DFT results

DFT-r2SCAN run on V2InN (R3m) finished: formation energy from the elements = -0.7 eV per atom
LAK run on Ti2MoNi (Fm-3m) (remark: doubtful: it includes the strain energy of another functional's geometry) finished: formation energy from the elements = -0.2 eV per atom
r2SCAN+rVV10 run on MgSnSeTe (P3m1) finished: formation energy from the elements = -0.6 eV per atom
r2SCAN+D3(BJ) run on C4H20Al4Cl2P2O6 (P-1) finished: formation energy from the elements = -0.8 eV per atom
DFT-r2SCAN run on Ca2GeSe4 (Cmmm) finished: formation energy from the elements = -1.3 eV per atom
DFT (LDA) run on Sb3TeS2 (P-3m1) (remark: doubtful: it includes the strain energy of another functional's geometry) finished: formation energy from the elements = -0.3 eV per atom
r2SCAN-L run on HgGeTeO6 (P312) finished: formation energy from the elements = -1.1 eV per atom
DFT-HSE06 run on Cs2PdF3I (Amm2) finished: formation energy from the elements = -2.0 eV per atom